Computed values

Formula	Symmetry	Case	Functional	Remark	Result
NbMoB	Cmcm	face: (0 1 0)	DFT (PBEsol)	-	weighted surface energy of the Wulff shape 3.35 J m⁻²; surface area fraction of the dominant form on the equilibrium crystal shape 29 %; equilibrium morphology flatness 1; elongation of the Wulff shape 1.01; Wadell sphericity of the Wulff polyhedron 0.96; E<sub>form</sub> (5 nm NP) -0.218 eV/atom
Sc<sub>3</sub>SnO	Cmcm	-	r2SCAN+rVV10	-	weighted surface energy of the Wulff shape 1.446 J m⁻²; surface area fraction of the dominant form on the equilibrium crystal shape 26 %; equilibrium morphology flatness 1.06; elongation of the Wulff shape 1.04; Wadell sphericity of the Wulff polyhedron 0.95; E<sub>form</sub> (5 nm NP) -1.490 eV/atom
TiTaN	Pmn2<sub>1</sub>	-	r2SCAN meta-GGA	-	weighted surface energy of the Wulff shape 2.667 J m⁻²; surface area fraction of the dominant form on the equilibrium crystal shape 37 %; equilibrium morphology flatness 1.03; elongation of the Wulff shape 1.09; Wadell sphericity of the Wulff polyhedron 0.94; E<sub>form</sub> (5 nm NP) -0.997 eV/atom
Mn<sub>5</sub>Si<sub>3</sub>	P6<sub>3</sub>/mcm	-	DFT (PBEsol)	-	weighted surface energy of the Wulff shape 2.40 J m⁻²; equilibrium morphology flatness 1.16; elongation of the Wulff shape 1; E<sub>form</sub> (5 nm NP) -0.160 eV/atom
AgZnInTe<sub>3</sub>	C222<sub>1</sub>	-	r2SCAN+rVV10	-	weighted surface energy of the Wulff shape 0.41 J m⁻²; surface area fraction of the dominant form on the equilibrium crystal shape 35 %; equilibrium morphology flatness 1.06; elongation of the Wulff shape 1.03; Wadell sphericity of the Wulff polyhedron 0.92; E<sub>form</sub> (5 nm NP) -0.278 eV/atom
Ni<sub>2</sub>BiS	Fmm2	-	r2SCAN+rVV10	with most of the surface rearranged	weighted surface energy of the Wulff shape 0.68 J m⁻²; surface area fraction of the dominant form on the equilibrium crystal shape 25 %; equilibrium morphology flatness 1.132; elongation of the Wulff shape 1.01; Wadell sphericity of the Wulff polyhedron 0.93; E<sub>form</sub> (5 nm NP) -0.143 eV/atom
TiNb<sub>2</sub>C<sub>2</sub>	R-3m	-	r2SCAN meta-GGA	-	weighted surface energy of the Wulff shape 2.354 J m⁻²; surface area fraction of the dominant form on the equilibrium crystal shape 74 %; equilibrium morphology flatness 1.03; elongation of the Wulff shape 1; Wadell sphericity of the Wulff polyhedron 0.86; E<sub>form</sub> (5 nm NP) -0.513 eV/atom
TaNbN	P4/nmm	-	r2SCAN meta-GGA	-	weighted surface energy of the Wulff shape 1.921 J m⁻²; surface area fraction of the dominant form on the equilibrium crystal shape 39 %; equilibrium morphology flatness 1.34; elongation of the Wulff shape 1; Wadell sphericity of the Wulff polyhedron 0.86; E<sub>form</sub> (5 nm NP) -0.645 eV/atom